First-principles data

Formula & Functional & Remark & Result & expt. \\
\hline
C2/c Y$_{2}$SiO$_{5}$ (10$\bar{1}$) contacted by Fm$\bar{3}$m YSe (100) & r²SCAN+rVV10 with HSE06 band edges & this method failed a lab check: a barrier's change between two metals on one substrate & n-SBH 1.33 eV; p-SBH 5.23 eV & - \\
TiN (110)–1L α-In$_{2}$Se$_{3}$ (tetrahedral In down) interface & r²SCAN+rVV10 with HSE06 band edges & the sheet didn't stay whole; this method failed a lab check: a barrier's change between two contacts, against spectra & n-SBH 0.0549 eV; p-SBH 1.48 eV & - \\
Tl (0001)/La$_{2}$O$_{3}$ (0001) interface & r²SCAN+rVV10 with HSE06 band edges & - & n-SBH 1.92 eV & - \\
Fm-3m Cu(100) on I4/mcm SrS2(112) & r²SCAN+rVV10 with HSE06 band edges & this method failed a lab check: a barrier's change between two metals on one substrate & n-SBH 1.35 eV; p-SBH 1.02 eV & - \\
P$\bar{1}$ Fe$_{3}$Al$_{2}$Si$_{3}$ (001) contacted by Fm$\bar{3}$m Au (110) & r²SCAN+rVV10 with HSE06 band edges & this method failed a lab check: a barrier's change between two metals on one substrate & n-SBH 0.818 eV; p-SBH 0.187 eV & - \\
Fm$\bar{3}$m KF (100) contacted by Fm$\bar{3}$m Al (100), lattice match 2 & r²SCAN+rVV10 with HSE06 band edges & this method failed a lab check: a barrier's change between two metals on one substrate & n-SBH 2.71 eV; p-SBH 5.69 eV & - \\
P$\bar{4}$2$_{1}$m BaS$_{3}$ (001) contacted by Pm$\bar{3}$m Pd$_{3}$Sn (111) & r²SCAN+rVV10 with HSE06 band edges & this method failed a lab check: a barrier's change between two metals on one substrate & n-SBH 1.07 eV; p-SBH 1.38 eV & - \\
Ca$_{0.8}$B$_{0.2}$O$_{1.1}$ on a GaN substrate & r²SCAN with hybrid band edges & a learned potential made the glass; this method failed a lab check: barrier for electrons & conduction band lineup (Ca$_{0.8}$B$_{0.2}$O$_{1.1}$ measured from GaN) 1.48 eV & - \\
P6$_{3}$mc GaN (11$\bar{2}$0) contacted by R$\bar{3}$c LaCuO$_{3}$ (01$\bar{1}$2) & r²SCAN+rVV10 with HSE06 band edges & this method failed a lab check: a barrier's change between two metals on one substrate & n-SBH 2.65 eV; p-SBH 0.545 eV & - \\
Ho deposited on InGaAs$_{2}$ (001) & r²SCAN with HSE06 band edges & this method failed a lab check: a barrier's change between two contacts on one III–V crystal; this method failed a lab check: a barrier's change between two nitrides or other such compounds on Si or Ge; 4f levels left out & n-SBH -0.492 eV; p-SBH 1.01 eV & - \\
P213 CoSi(111) on Pnma BaI2(001) & r²SCAN+rVV10 with HSE06 band edges & this method failed a lab check: a barrier's change between two metals on one substrate & n-SBH 1.46 eV; p-SBH 2.44 eV & - \\
P3$_{1}$21 B$_{2}$O$_{3}$ (01$\bar{1}$1) contacted by P6$_{3}$/mmc Ru (10$\bar{1}$0) & r²SCAN+rVV10 with HSE06 band edges & this method failed a lab check: a barrier's change between two metals on one substrate & n-SBH 3.31 eV; p-SBH 5.20 eV & - \\
Pnma SrIn$_{2}$O$_{4}$ (101) contacted by Pm$\bar{3}$m HoMg (110) & r²SCAN+rVV10 with HSE06 band edges & this method failed a lab check: a barrier's change between two metals on one substrate; 4f levels left out & n-SBH -0.0655 eV; p-SBH 3.55 eV & - \\
Pnna BiTaO$_{4}$ (010) contacted by P6$_{3}$/mmc Hf (10$\bar{1}$1) & r²SCAN+rVV10 with HSE06 band edges & this method failed a lab check: a barrier's change between two metals on one substrate & n-SBH 0.291 eV; p-SBH 3.92 eV & - \\
Fm-3m Al(100) on Pa-3 RuS2(100) & r²SCAN+rVV10 with HSE06 band edges & this method failed a lab check: a barrier's change between two metals on one substrate & n-SBH 0.120 eV; p-SBH 1.63 eV & - \\
Fd$\bar{3}$m Si (111) contacted by P2$_{1}$/m TaS$_{3}$ (10$\bar{1}$) & r²SCAN+rVV10 with HSE06 band edges & this method failed a lab check: a barrier's change between two metals on one substrate & n-SBH 0.136 eV; p-SBH 0.980 eV & - \\
C2/c Ta6S(10-1) on P4/nmm Ba2OTe(001) & r²SCAN+rVV10 with HSE06 band edges & this method failed a lab check: a barrier's change between two metals on one substrate & n-SBH 0.316 eV; p-SBH 2.10 eV & - \\
Pd (110)–1L GaTe interface & r²SCAN+rVV10 with HSE06 band edges & this method failed a lab check: a barrier's change between two contacts, against spectra & n-SBH 0.970 eV; p-SBH 1.15 eV & - \\
P6/mmm MgB2(10-10) on P63mc InN(0001)A & r²SCAN+rVV10 with HSE06 band edges & this method failed a lab check: a barrier's change between two metals on one substrate & n-SBH -0.646 eV; p-SBH 1.33 eV & - \\
Cmcm BaZnOS (110) contacted by Im$\bar{3}$m Mo (110), lattice match 2 & r²SCAN+rVV10 with HSE06 band edges & this method failed a lab check: a barrier's change between two metals on one substrate & n-SBH 1.46 eV; p-SBH 1.92 eV & - \\
P2$_{1}$ HfZrO$_{4}$ (001) [ferroelectric hafnia (100)] contacted by Fm$\bar{3}$m Al (110), lattice match 4 & r²SCAN+rVV10 with HSE06 band edges & this method failed a lab check: a barrier's change between two metals on one substrate & n-SBH 1.17 eV; p-SBH 4.55 eV & - \\
Ga (010)–1L WS$_{2}$ interface & r²SCAN+rVV10 with HSE06 band edges & this method failed a lab check: a barrier's change between two contacts, against spectra & n-SBH 0.696 eV; p-SBH 1.37 eV & - \\
BaSi on Si(110) & r²SCAN with HSE06 band edges & - & n-SBH 0.471 eV; p-SBH 0.648 eV & - \\
Au(111) on ZnO(10−10) (wurtzite structure) & r²SCAN+rVV10 with HSE06 band edges & - & n-SBH 0.684 eV & Au on ZnO: Schottky barrier for electrons = 0.65 eV (300 K, n-type) \\
Er3Si5 on Ga2AsSb(001) & r²SCAN with HSE06 band edges & this method failed a lab check: a barrier's change between two contacts on one III–V crystal; this method failed a lab check: a barrier's change between two nitrides or other such compounds on Si or Ge; 4f levels left out & n-SBH -0.185 eV; p-SBH 0.596 eV & - \\
C2/m As$_{2}$Te$_{3}$ (100) contacted by Fm$\bar{3}$m Rh$_{2}$P (111) & r²SCAN+rVV10 with HSE06 band edges & this method failed a lab check: a barrier's change between two metals on one substrate & n-SBH 0.325 eV; p-SBH 0.341 eV & - \\
Sb deposited on ZnSe (110) & r²SCAN with HSE06 band edges & this method failed a lab check: a barrier's change between two contacts on one III–V crystal; this method failed a lab check: a barrier's change between two nitrides or other such compounds on Si or Ge & n-SBH 1.01 eV; p-SBH 1.28 eV & Sb on ZnSe: Schottky barrier for electrons = 1.34 eV (300 K, n-type; average where reported values spread) \\
Fm-3m Ag(110) on I-42d ZnSnAs2(110) & r²SCAN+rVV10 with HSE06 band edges & this method failed a lab check: a barrier's change between two metals on one substrate & n-SBH 0.257 eV; p-SBH 0.386 eV & - \\
NbSi2 on Ge(001) & r²SCAN with HSE06 band edges & - & n-SBH 0.595 eV; p-SBH 0.0574 eV & - \\
P6$_{3}$/mmc InGaO$_{3}$ (11$\bar{2}$0) contacted by Fm$\bar{3}$m Au (110), lattice match 2 & r²SCAN+rVV10 with HSE06 band edges & this method failed a lab check: a barrier's change between two metals on one substrate & n-SBH 0.705 eV; p-SBH 2.59 eV & - \\
P6$_{3}$/mmc BaAgP (11$\bar{2}$0) contacted by Cmmm BiTi$_{8}$O$_{7}$ (010), lattice match 2 & r²SCAN+rVV10 with HSE06 band edges & this method failed a lab check: a barrier's change between two metals on one substrate & n-SBH 0.233 eV; p-SBH 0.502 eV & - \\
Fm-3m Pb(100) on P-4m2 Si3Ge(112) [diamond structure (110)], fit 2 & r²SCAN+rVV10 with HSE06 band edges & this method failed a lab check: a barrier's change between two metals on one substrate & n-SBH 0.618 eV; p-SBH 0.207 eV & - \\